Simulation summary

## orthorhombic La4PtSeS2 (#74), Imma-ordered, unlike-pair fraction 46%
hybrid DFT (HSE06) results
remark: doubtful: it includes the strain energy of another functional's geometry
enthalpy of formation: -2.01 eV/atom

## trigonal CsMnNiCl6 (#149)
MACE-MPA-0 (machine-learned potential) results
elastic stiffness c44: 5.32 GPa
Poisson's ratio νH in the Hill approximation: 0.340
speed of sound (longitudinal, polycrystalline): 3.116 km/s
aggregate shear-wave velocity VS: 1.536 km/s
θD from the mean sound velocity: 163.4 K

## orthorhombic MnV2B4 (#71)
hybrid DFT (HSE06) results
net spin moment: 0.40 μ_B/atom

## C2HgN2 (I-42d)
HSE06+D3 results
calculated electronic band gap: 6.26 eV